CHC* → CH* + C* on O/Ru(0001) (O precoverage = 3.9 nm⁻²), in-plane cell area 1.02 nm² by harmonic transition-state theory on RPBE//rev-vdW-DF2 => decadic logarithm of the forward rate coefficient in s⁻¹ at 200 °C 0.0, decadic logarithm of the forward rate coefficient in s⁻¹ at 300 °C 2.3, decadic logarithm of the forward rate coefficient in s⁻¹ at 400 °C 3.8, log10 of the reverse rate coefficient in s⁻¹ per surface site at 300 °C, for unit coverages of the reacting species 5.0
decomposition of adsorbed SiH₂Br to adsorbed SiH₂ and adsorbed Br on the silicon-terminated (10-11) face of hexagonal MoSi₂ by harmonic transition-state theory on optB88-vdW//rev-vdW-DF2 (remark: the same calculation in rev-vdW-DF2 missed its lab check on barriers) => decadic logarithm of the forward rate coefficient in s⁻¹ at 200 °C 12.1, decadic logarithm of the forward rate coefficient in s⁻¹ at 300 °C 12.2, decadic logarithm of the forward rate coefficient in s⁻¹ at 400 °C 12.2
elementary step SiCH₃* → CH₃* + Si* on C-covered Mo(110) with 12.5 preadsorbed C atoms per nm², in-plane cell area 1.12 nm² by harmonic transition-state theory on rev-vdW-DF2 (remark: this method missed its lab check on clean surfaces' barriers; the surface itself rearranges; the layer rearranges into a lower form than its reference; the layer has a lower arrangement that the search missed; the barrier may be too high, as the path starts above the reactants' lowest state; counts from the reactant's rearranged layer; the top may be too high, as its layer is in a higher form than the reactant's; may include a further rebuilding of the surface; the barrier may be too low, as DFT didn't follow the whole path) => decadic logarithm of the forward rate coefficient in s⁻¹ at 200 °C -4.5, decadic logarithm of the forward rate coefficient in s⁻¹ at 300 °C -1.5, decadic logarithm of the forward rate coefficient in s⁻¹ at 400 °C 0.6
the reaction AlCl3F* → AlCl2F* + Cl* on Al/Ir-terminated IrAl(110) by harmonic transition-state theory on r²SCAN+rVV10//rev-vdW-DF2 (remark: the same calculation in rev-vdW-DF2 missed its lab check on barriers) => decadic logarithm of the forward rate coefficient in s⁻¹ at 200 °C 7.1, decadic logarithm of the forward rate coefficient in s⁻¹ at 300 °C 8.1, decadic logarithm of the forward rate coefficient in s⁻¹ at 400 °C 8.8, log10 of the reverse rate coefficient in s⁻¹ per surface site at 300 °C, for unit coverages of the reacting species 4.0
CoO(acac)(a) → CoO(a) + acac(a) on cobalt(0001), acac: acetylacetonate by harmonic transition-state theory on optB88-vdW//rev-vdW-DF2 (remark: the same calculation in rev-vdW-DF2 missed its lab check on barriers; the saddle has no imaginary mode on a rigid slab) => decadic logarithm of the forward rate coefficient in s⁻¹ at 200 °C 2.4, decadic logarithm of the forward rate coefficient in s⁻¹ at 300 °C 3.9, decadic logarithm of the forward rate coefficient in s⁻¹ at 400 °C 5.0, log10 of the reverse rate coefficient in s⁻¹ per surface site at 300 °C, for unit coverages of the reacting species 9.6
the reaction Mo(NH2)I* → Mo(HI)(NH)* on Mo/N-terminated β-Mo2N(001) by harmonic transition-state theory on optB88-vdW//rev-vdW-DF2 (remark: the same calculation in rev-vdW-DF2 missed its lab check on barriers; the program warned about an electronic state; a lower path, on which other bonds change too, may exist; the barrier may be too low, as DFT didn't follow the whole path) => decadic logarithm of the forward rate coefficient in s⁻¹ at 200 °C -20.2, decadic logarithm of the forward rate coefficient in s⁻¹ at 300 °C -14.4, decadic logarithm of the forward rate coefficient in s⁻¹ at 400 °C -10.2
reaction Ni(tmeda)* → Ni* + tmeda* on Si-terminated NiSi2(111), tmeda: tetramethylethylenediamine by harmonic transition-state theory on optB88-vdW//rev-vdW-DF2 (remark: the same calculation in rev-vdW-DF2 missed its lab check on barriers) => decadic logarithm of the forward rate coefficient in s⁻¹ at 200 °C 8.0, decadic logarithm of the forward rate coefficient in s⁻¹ at 300 °C 8.9, decadic logarithm of the forward rate coefficient in s⁻¹ at 400 °C 9.5, log10 of the reverse rate coefficient in s⁻¹ per surface site at 300 °C, for unit coverages of the reacting species 10.2
reaction ring-C6* → chain-C6* on Al/Ni-terminated NiAl(110), chain-C6: a chain of bare carbon atoms, ring-C6: a ring of bare carbon atoms by harmonic transition-state theory on rev-vdW-DF2 (remark: this method missed its lab check on barriers) => decadic logarithm of the forward rate coefficient in s⁻¹ at 200 °C 6.7, decadic logarithm of the forward rate coefficient in s⁻¹ at 300 °C 7.9, decadic logarithm of the forward rate coefficient in s⁻¹ at 400 °C 8.8, lg(k_rev/s⁻¹) at 300 °C -5.5